Rh (elemental rhodium) (space group Fm3̄m, cubic) (under (111)[1̄1̄2] shear, all other stress components relaxed) was studied in RPBE, where its shear force per unit deformed area at 21% shear strain equals 18.3 GPa, its shear force per unit deformed area at 24.5% shear strain equals 18.0 GPa and its shear force per unit deformed area at 28% shear strain equals 16.8 GPa.
Co single atom + V_S(top) + V_S(bottom), nearest pair, in free-standing 1T-PtS₂ monolayer (at the highest point of the minimum-energy path through the sheet) was studied in r²SCAN+rVV10 (remark: the saddle is unconfirmed), where its E_def of the sheet equals 2.40 eV.
The reaction H2 → H* + H* on bare Ru(0001) (1.01 nm² cell, gas at 10 Pa) was studied in transition-state theory on rev-vdW-DF2//r²SCAN+rVV10 (remark: r2SCAN+rVV10 missed its lab check on barriers; assumes that the H is carried off; the adsorbed molecule has a nearly broken bond), where its log10(r_net / s⁻¹) per site at 150 °C, competing reactions neglected equals 5.3, its log10(r_net / s⁻¹) per site at 250 °C, competing reactions neglected equals 5.2, its log10(r_net / s⁻¹) per site at 350 °C, competing reactions neglected equals 5.2 and its log10(r_net / s⁻¹) per site at 450 °C, competing reactions neglected equals 5.1.
AlH₂Br on W(110) was studied in detailed balance with unit sticking on r²SCAN+rVV10//rev-vdW-DF2 (remark: the same calculation in rev-vdW-DF2 missed its lab check on binding energies; some starts fell apart, so it may be short-lived), where its base-10 logarithm of the desorption rate constant in s⁻¹ at 200 °C equals -23.9, its base-10 logarithm of the desorption rate constant in s⁻¹ at 300 °C equals -16.8 and its base-10 logarithm of the desorption rate constant in s⁻¹ at 400 °C equals -11.9.
An O atom (bonded to 1 In and 3 Ga; 2.46 Å from the defect) at an O vacancy (charge 0; the missing O was bonded to 1 In and 2 Ga; nearest metals Ga at 1.5 Å, Ga at 1.6 Å, In at 2.3 Å, In at 3.5 Å and Ga at 3.6 Å) in amorphous ternary oxide containing indium and gallium in a mole ratio of 1 to 1 was studied in DFT (r2SCAN) (remark: not checked against measurements; a learned potential made the glass; includes a lasting rearrangement of the glass; with the core hole its sign may differ), where its initial-state oxygen 1s core-electron binding energy minus its mean value in the film without defects equals 0.22 eV and its change in the atom's initial-state O 1s binding energy on introducing the defect equals -0.06 eV.
Within rev-vdW-DF2, H₂* dissociation to 2 H* on N(CH₃)₂/Mo(110) at a coverage of 2.7 N(CH₃)₂/nm² (1.12 nm² of surface per periodic cell) is found to have a H–H distance at the transition state (breaking bond) of 0.95 Å, a modulus of the imaginary harmonic frequency of the transition structure on a rigid slab of 68 cm⁻¹ and a net Bader charge of the adsorbate at the transition state of -0.27 e.
the fcc Au(111) / fcc Cu(111) interface (bottom layer named first, 3:4 surface-cell coincidence, residual strain ≤ 0.1%, close-packed rows at 30° to those of the preceding crystal) was studied in LAK + Landauer transport (remark: the same calculation in r2SCAN missed its lab check; an idealized interface), where its RA product equals 0.279 fΩ m², its mean probability of electron backscattering into the lower Au for incidence from that side equals 10.5 %, its average probability that an electron coming from the upper Cu is reflected equals 31.8 % and its area-normalized Landauer conductance equals 0.7593 ×10¹⁵ S/m².
Within optB88-vdW//rev-vdW-DF2, the reaction of adsorbed Si₂H₆ with adsorbed F to form adsorbed SiH₃SiH₂ and adsorbed HF on the Si-terminated (101̄2) facet of TaSi₂ (remark: not checked against measurements; an adsorbate has partly split) is found to have a surface reaction energy ΔE, each adsorbate in its own cell of 1.08 eV.
a 3-layer stack of InSe in AbbA BaaB AbbA stacking (sites lettered from the bottom, anions in capitals) was studied in r²SCAN+rVV10, where its lattice constant (fixed at the monolayer value) equals 4.005 Å.
Ruthenium at an interstitial site in B-diniobium pentoxide was studied in DFT (r2SCAN) (remark: the spin is unsure; a lower state may be missing), where its number of unpaired electrons in the +6 charge state equals 2, its number of unpaired electrons in the +5 charge state equals 3, its number of unpaired electrons in the +4 charge state equals 2, its number of unpaired electrons in the +3 charge state equals 1, its number of unpaired electrons in the +2 charge state equals 0.0 and its number of unpaired electrons in the +1 charge state equals 1.
atomic O adsorbed on bare monoclinic ZrO2(001) (coverage 0.93 per nm²) was studied in ωB97M-V//r²SCAN+rVV10 (remark: not checked against measurements; the surface is metastable, as it has a lower form), where its adsorption energy, defined as E(adsorbate/surface) − E(surface) − E(free adsorbate) equals -2.91 eV and its binding energy relative to ½ O₂ (negative = more stable than ½ O₂) equals -0.24 eV.
Within r²SCAN ΔSCF on r²SCAN+rVV10 geometries, a surface C atom (bonded to 6 Ti; 2.2 Å below the surface's top heavy atom; one of 13 alike) of bare TiC(100) surface (remark: its lab check passed, but had no case like this) is found to have a C 1s core-electron binding energy (CEBE) from EF on a scale anchored to one measured line of 281.57 eV, a ΔBE(C 1s) vs. the substrate peak of 0.00 eV, a C 1s BE shift from the substrate line (initial-state part only) of -0.10 eV and a final-state (screening) contribution to the C 1s binding energy shift from the substrate line of 0.10 eV.
Within DD-PBE0 on r²SCAN geometries, an extra Cu atom in amorphous SiOₓ with x = 1.5 (charge +1, Fermi level at mid-gap, mean over cells' lowest sites) (remark: not checked against measurements; the glass is a bond-switching model; the glass settled further in some cells) is found to have a dissolution energy with respect to a free Cu atom of -0.77 eV.
Within RPBE//r²SCAN+rVV10, the reaction SiMe2(tBu)(NMe2) → C8H20NSi* + H* (by C-H scission, on the surface's metal atoms; SiMe2(tBu)(NMe2) = (tert-butyl)(dimethylamino)dimethylsilane) on bare TiN(100) surface (cell footprint 1.16 nm²) (remark: r2SCAN+rVV10 missed its lab check on barriers) is found to have an activation energy Ea referenced to the adsorbed state of 1.94 eV and a ΔETS (vs. separated reactants) of 2.75 eV.
the Br + Rh system (two neutral atoms in free space) (lowest electronic state found, relative to the separated-atom limit) was studied in scalar-relativistic ωB97M-V (remark: not checked against measurements), where its two-body interaction energy at 0.3 Å separation equals 9667.3 eV, its two-body interaction energy at 0.45 Å separation equals 3266.6 eV, its two-body interaction energy at 0.5 Å separation equals 2322.9 eV, its two-body interaction energy at 0.6 Å separation equals 1264.2 eV, its two-body interaction energy at 0.7 Å separation equals 748.8 eV and its two-body interaction energy at 0.8 Å separation equals 462.9 eV.
Within DFT (r2SCAN), an O atom (bonded to 1 In and 3 Zn; 3.72 Å from the defect) at interstitial H (charge -1; as a hydroxyl; nearest metals Zn at 2.4 Å, Zn at 2.4 Å, In at 2.5 Å, In at 2.6 Å and Zn at 3.4 Å) in amorphous ternary oxide containing indium and zinc in a mole ratio of 1 to 3 (remark: not checked against measurements; a learned potential made the glass; it may ionize in a larger cell; metals trap two of the electrons, and in HSE06 such forms are almost never as stable as charge +1; without the cell's charged background, about 0.2 eV higher per unit of positive charge; with the core hole its sign may differ) is found to have an initial-state oxygen 1s core-electron binding energy minus its mean value in the film without defects of -0.21 eV and a change in the atom's initial-state O 1s binding energy on introducing the defect of -0.06 eV.